DFT results

crystal; case; functional; remark; result
slab model of the orthorhombic Pca21 ZrO₂ (001) surface (free-standing, 6 cation layers); polar direction [001], HF taken up on top and bottom (2 each per 27 Å² cell), faces identified by the polarization of the freshly cut slab; one-shot HSE06 on r²SCAN+rVV10 orbitals and geometries; "not checked against measurements; the film left that phase as it relaxed, and what it became depends on the search"; "slab energy in excess of the bulk crystal and free HF at 0 K, divided by the total area of both surfaces -1.084 J/m^2; energy with respect to the bulk monoclinic (P21/c) phase and isolated HF at 0 K -238.7 meV per cation"
slab model of the orthorhombic Pca21 Hf₀.₅Zr₀.₅O₂ (111) surface (free-standing, 2 cation layers); [001] polar axis, Hf and Zr on alternating atomic planes, H₂O adsorbed on both surfaces at 4 per 45 Å² each; HSE06 on r²SCAN+rVV10 geometries; "not checked against measurements; includes the effect of the field from its faces' net charge"; "slab energy in excess of the bulk crystal and free H₂O at 0 K, divided by the total area of both surfaces -0.190 J/m^2; energy with respect to the bulk monoclinic (P21/c) phase and isolated H₂O at 0 K -68.2 meV per cation"